We ran revPBE on LaNiHgSi (Cmmm, no. 65) and found that its near-Fermi-level density of states (DOS, window half-width ≈ 0.2 eV) is 0.680 states/eV per atom.
We ran DFT-r2SCAN on hexagonal CrSi₂ (-2.25% biaxial strain in the (0001) plane, other dimensions held) and found that its E_strain is 20.92 meV atom⁻¹ and its half-trace of the in-plane stress tensor (compression negative) is -13.67 GPa.